DFT results

VW<sub>8</sub>(100) slab (space group I4/mmm), slab thickness = 4.7 Å by HSE (remark: doubtful: it includes the strain energy of another functional's geometry) → surface energy σ 4.40 J/m²
Pd5SnTe2 (space group Fmmm) by rev-vdW-DF2 → DOS within ~0.4 eV of E<sub>F</sub> 0.426 states/eV per atom
C<sub>4</sub>N<sub>4</sub>TaZr<sub>7</sub> (space group Pm), neutral C vacancy (site 3 of 4), supercell size: 32 atoms, reference: pure elements by GGA-PBEsol → defect formation enthalpy ΔH<sub>f</sub> 0.51 eV
Al<sub>3</sub>Ir (space group P6<sub>3</sub>/mmc), Li at the Ir position, doped with 5.56% lithium by MS-B86bl → DOS within ~0.4 eV of E<sub>F</sub> 0.233 states/eV per atom
AgSc<sub>2</sub>Zr<sub>2</sub>(110) slab (space group I4/mmm), slab thickness = 9.0 Å by v2-sregTM → work function 3.52 eV
Ag2H2F5 (space group Immm), (010) surface, 4.8 Å film by HSE03 → calculated energy band gap 0.00 eV
Hf5MnFe4 (space group P4/mmm), (110) surface, 8.8 Å film by HSE → magnetic moment per atom 0.62 μB/atom
BaIn<sub>2</sub>PtRh (space group P4/nmm) by GGA-PBEsol → elastic modulus C<sub>33</sub> 121.5 GPa, elastic modulus C<sub>44</sub> 13.11 GPa, Poisson's ratio ν<sub>H</sub> in the Hill approximation 0.402, polycrystalline P-wave velocity 3.411 km s⁻¹, polycrystalline transverse sound velocity 1.383 km s⁻¹, Debye characteristic temperature from elastic data 163.1 K
ordered PtS<sub>0.75</sub>Se<sub>1.25</sub>, 2D sheet by GGA-PBEsol → calculated widest DOS gap near the Fermi level E<sub>F</sub> 1.440 eV, calculated energy gap between occupied and unoccupied states 1.440 eV
ordered Sn<sub>0.25</sub>Si<sub>0.75</sub> (space group P3m1), neutral Sn vacancy (site 2 of 3), supercell of 36 atoms by r²SCAN → DOS within ~0.4 eV of E<sub>F</sub> 0.176 states/eV per atom
BaMgAu2 (space group R-3m), (11-20) surface, 14.1 Å film by GGA-PBEsol → surface energy σ 0.75 J/m²
HfSSe<sub>3</sub>Zr (space group P3m1), neutral S vacancy (next to 3 Zr), supercell of 48 atoms by r2SCAN+D3(BJ) (remark: doubtful: the moment doesn't fit the electron count, so bands are partly filled on this k-mesh) → total magnetization of the cell 1.125 μ_B, highest spin magnetic moment among all atomic sites 0.126 μ_B
O<sub>3</sub>RuSr (space group I4/mcm), Ge at the O position (6-fold site), 1 out of 24 by HSE → DOS within ~0.4 eV of E<sub>F</sub> 0.032 states/eV per atom, spin polarization near the Fermi level -96.65 %, total magnetization of the cell 14 μ_B, highest spin magnetic moment among all atomic sites 1.264 μ_B
Fe<sub>2</sub>NiPd(100) slab (space group I4/mmm), slab thickness = 7.2 Å by r²SCAN → work function 4.43 eV
As<sub>2</sub>Rh<sub>2</sub>Sr(101) slab (space group I4/mmm), slab thickness = 19.1 Å by GGA-PBEsol → DOS within ~0.2 eV of E<sub>F</sub> 0.504 states/eV per atom
Ge<sub>5</sub>Si<sub>4</sub>Sn<sub>3</sub> (space group Cm), C at the Ge position (site 5 of 5), 1 out of 15 by AM05 (remark: doubtful: it includes the strain energy of another functional's geometry) → substitution energy 1.97 eV
BiInNi<sub>2</sub> (space group P-6m2), neutral In on the Bi site (site 1 of 2), supercell size: 36 atoms, reference: pure elements by HSE (remark: doubtful: it includes the strain energy of another functional's geometry) → defect formation enthalpy ΔH<sub>f</sub> -0.22 eV
C<sub>3</sub>Hf<sub>5</sub>N<sub>3</sub>Zr (space group P3m1), Mo at the Hf position (site 3 of 5), 1 out of 15 by r2SCAN+SOC → DOS within ~0.4 eV of E<sub>F</sub> 0.217 states/eV per atom
Br<sub>6</sub>Li<sub>2</sub>MnTl(100) slab (space group P-1), slab thickness = 20.8 Å by HSE (remark: doubtful: the cells may differ in a second way, such as a distortion that only some of them made, so their differences needn't come from the stated change) → valence band maximum below the vacuum level 6.64 eV
Mo<sub>3</sub>NbTaW(001) slab (space group P2<sub>1</sub>/m), slab thickness = 8.5 Å by HSE → calculated energy band gap 0.00 eV
AuInSc (space group P-62m), neutral Au vacancy (next to 3 In and 6 Sc), supercell of 27 atoms by r2SCAN+SOC → DOS within ~0.4 eV of E<sub>F</sub> 0.396 states/eV per atom
Ruddlesden-Popper Fe<sub>2</sub>O<sub>6</sub>Sr<sub>3</sub>(101) slab, slab thickness = 11.2 Å by r2SCAN+rVV10 (remark: not the ground state) → work function 3.20 eV
NPuTe (space group P4/nmm), neutral Pu vacancy, supercell size: 24 atoms, reference: pure elements by SOGGA11 (remark: doubtful: it includes the strain energy of another functional's geometry) → defect formation enthalpy ΔH<sub>f</sub> 7.10 eV
TaZn<sub>4</sub>Zr<sub>5</sub> (space group P4/mmm) by HSE → calculated energy band gap 0.00 eV